gas-phase dissociation Ru(Me-amd)2(CO)2⁺ → Ru(Me-amd)2(CO) + CO⁺, Me-amd: N,N'-dimethylacetamidinato / ωB97M-V//ωB97X-D3(BJ) (remark: not checked against measurements) / dissociation energy at 0 K 9.12 eV
the gas-phase dissociation AlH2(SiMe3)⁺ → AlH2 + SiMe3⁺ / ωB97M-V//ωB97X-D3(BJ) (remark: not checked against measurements) / dissociation energy at 0 K 1.09 eV
gas-phase dissociation Sb(OEt)3⁻ → Sb(OEt)2⁻ + OEt / ωB97M-V//ωB97X-D3(BJ) (remark: not checked against measurements; a structure keeps a stray imaginary mode) / dissociation energy at 0 K 2.21 eV
gas-phase dissociation (SiMe2OMe)2O⁻ (in loosely held pieces) → CH3Si(O)(CH3)OCH3 + SiMe2(OMe)⁻, parent molecule: 1,3-dimethoxytetramethyldisiloxane / ωB97M-V//ωB97X-D3(BJ) (remark: not checked against measurements; the ion is at best metastable) / dissociation energy at 0 K 4.66 eV
the gas-phase dissociation YCl2(NCO)⁺ → YCl2⁺ + NCO / ωB97M-V//ωB97X-D3(BJ) (remark: not checked against measurements) / dissociation energy at 0 K 1.55 eV
gas-phase F-loss channel CHF3⁻ → CHF2⁻ + F (parent anion made up of loosely bound fragments) / ωB97M-V//ωB97X-D3(BJ) (remark: not checked against measurements; the ion is at best metastable) / dissociation energy at 0 K 3.74 eV
the gas-phase dissociation GaCl2(NSi2H6)⁻ → GaCl(NSi2H6)⁻ + Cl / ωB97M-V//ωB97X-D3(BJ) (remark: not checked against measurements) / dissociation energy at 0 K 3.00 eV
formation of the Br⁺ fragment ion from gaseous PtBr4⁺ by neutral loss of PtBr3 / ωB97M-V//ωB97X-D3(BJ) (remark: not checked against measurements; a ground state's spin is unsure) / dissociation energy at 0 K 3.52 eV
the gas-phase dissociation HfCl3(NHMe)⁺ → HfCl3 + NHMe⁺ (rearranged) / ωB97M-V//ωB97X-D3(BJ) (remark: not checked against measurements) / dissociation energy at 0 K 1.31 eV
reaction Ti(NCO)4⁺(g) → Ti(NCO)3⁺(g) + NCO(g) / ωB97M-V//ωB97X-D3(BJ) (remark: not checked against measurements) / dissociation energy at 0 K 1.74 eV
gas-phase dissociation Co(EtCp)2⁺ → Co(EtCp) + EtCp⁺ / ωB97M-V//ωB97X-D3(BJ) (remark: not checked against measurements; the double hybrid and the other functionals disagree; a ground state's spin is unsure) / dissociation energy at 0 K 6.27 eV
dissociation of gaseous HfCl3(NCO)⁻ into HfCl3⁻ and NCO / ωB97M-V//ωB97X-D3(BJ) (remark: not checked against measurements) / dissociation energy at 0 K 5.28 eV
gas-phase dissociation Mo(EtCp)2H2⁺ → Mo(EtCp)2H⁺ + H / ωB97M-V//ωB97X-D3(BJ) (remark: not checked against measurements; a ground state's spin is unsure) / dissociation energy at 0 K 2.63 eV
gas-phase dissociation SiH2Me⁺ → SiH2 + CH3⁺ / ωB97M-V//ωB97X-D3(BJ) (remark: not checked against measurements) / dissociation energy at 0 K 5.20 eV
gas-phase dissociation AlF3(PMe3)⁻ (in loosely held pieces) → AlF2(PMe3)⁻ (as loosely held pieces) + F / ωB97M-V//ωB97X-D3(BJ) (remark: not checked against measurements; the ion is at best metastable; a dipole-bound anion wouldn't show in this basis) / dissociation energy at 0 K 5.42 eV
PHCl⁻(g) → PCl(g) + H⁻(g) / ωB97M-V//ωB97X-D3(BJ) (remark: not checked against measurements) / dissociation energy at 0 K 3.78 eV